Calculated properties

Crystal  Space group  System  Functional  Remark  Result
reaction (MeCp)* + O* → cyclo[C(CH2)CHCHCHCH]* + OH* on Rh(111)  -  -  rev-vdW-DF2  this method missed its lab check; the barrier may be too low, as DFT didn't follow the whole path  barrier height from the separately adsorbed reactants 1.10 eV
B-Ta2O5  C2/c  Sr on Ta's site, with the pure elements as reservoirs  rev-vdW-DF2 with HSE06 band edges  not converged with the cell's size; not checked against measurements  energy of defect formation with the Fermi level at the gap centre 5.02 eV; favored charge state for the Fermi level at the gap center -3 e
zinc-blende InP  F-43m  vacancy of In, net spin 1 μB at charge 0 and 2 μB at charge -1, in a metastable form at charge 0  DFT-r2SCAN  the same atoms are lower as another defect; may be a broken-symmetry spin state; the spin is unsure; this method missed its lab check  acceptor ionization energy (0/-1) 0.14 eV; (0/-1) acceptor level below the conduction band 0.89 eV
O-deficient Sn-doped monoclinic Hf0.5Zr0.5O2 (P21/c), 6.25% of cations replaced by Sn and 3.12% of O sites vacant without charge compensation  -  fully relaxed Hf15Zr15Sn2O62 supercell, one special quasi-random structure  r2SCAN+rVV10  -  CN_eff(O) 3.4; average bond length lav of O 2.132 Å
gas-phase dissociative ionization e⁻ + TaPhF4 → TaPhF3⁺ + F + 2 e⁻  -  -  PBE0-D3(BJ)//ωB97X-D3(BJ)  not checked against measurements  reaction threshold energy from thermochemistry at 0 K 12.48 eV
amorphous oxide of In and Ga in the atomic ratio 3:1  -  In atom (bonded to 5 O; to 6 O without the defect; 2.04 Å from the defect) at an O vacancy (charge 0; the missing O was bonded to 1 In and 2 Ga; nearest metals Ga at 1.6 Å, Ga at 1.9 Å, In at 2.0 Å, Ga at 3.2 Å and In at 3.2 Å)  LAK on r2SCAN geometries  such values missed their lab check, which had only other elements; a learned potential made the glass; the sign means little, as η is near 1  ¹¹⁵In nuclear quadrupole coupling constant (C_Q) 59 MHz
wurtzite AlN  P63mc  vacancy of N, charge 0, spin 1/2, about Cs symmetry, nucleus: Al with 3 N at 1.89 to 1.93 Å, 3.12 Å from the atom with the most spin, mean of 3 alike  PBEsol on HSE06 geometries  -  aluminum-27 nuclear quadrupole coupling eQV_zz/h 7.16 MHz; Voronoi atomic spin population ρ 0.146 electrons
GaN, layered hexagonal, buckling suppressed by constraint, Sc dopant on 8.33% of cation sites  -  -3% biaxial strain relative to the wurtzite phase's (0001) plane, one Ga44Sc4N48 SQS cell  r2SCAN+rVV10  -  mean net Bader charge of Ga 1.64 e; mean net Bader charge of Sc 1.92 e; mean net Bader charge of N -1.66 e
reaction Mo(N(CH3)2)4* + O* → Mo(CH3NCH2)(N(CH3)2)3* + OH* on Mo(110) precovered with 4.6 O per nm²  -  simulation cell of 1.75 nm² in the surface plane  harmonic transition-state theory on RPBE//rev-vdW-DF2  may be too fast, as any rise to the separated fragments isn't counted  lg(kf/s⁻¹) at 200 °C, site-normalised, unit coverages -1.2; lg(kf/s⁻¹) at 300 °C, site-normalised, unit coverages 1.2; lg(kf/s⁻¹) at 400 °C, site-normalised, unit coverages 2.9
polar orthorhombic (Pca21) HfO2 with B on 12.5% of the cation sites and compensating vacancies on 3.12% of the O sites  -  stress-free, one quasi-random Hf28B4O62 cell, single domain, axis 1 the long one and 3 along the polarization as counted from fluorite  r2SCAN+rVV10  not checked against measurements  elastic constant C44 69 GPa; elastic constant C55 67 GPa; elastic constant C66 75 GPa
Si(111) with a full layer of H, one on each top Si atom  -  etch step (*Si)Ge(OH)3 → *Si(OH) + Ge(OH)2(g) (Ge(OH)2 leaving), lateral cell area of 1.15 nm²  ωB97M-V//r2SCAN+rVV10 with a CCSD(T) cluster correction  r2SCAN+rVV10 missed its lab check on barriers  E_act 1.23 eV; reverse reaction barrier with the products still adsorbed 1.16 eV
H2S adsorbed on the bare (100) facet of Cu  -  molecular adsorption, coverage 0.99 nm⁻²  rev-vdW-DF2  -  shortest adsorbate–surface S–Cu distance 2.38 Å